Computed values

Calculations on Ge on C's site in TaC (Fm-3m) with PBEsol on r2SCAN geometries (remark: not checked against measurements) yield a dissolution energy of Ge with bulk Ge and diamond as reference states of 4.29 eV.